DFT results

Cr2Ge2STe3 [R3m]
functional: PBEsol
magnetic moment per atom: 1.00 μB/atom

Mn2As2O7 [C2/m]
functional: PBEsol0
remark: not the ground state
magnetic moment per atom: 0.91 μB/atom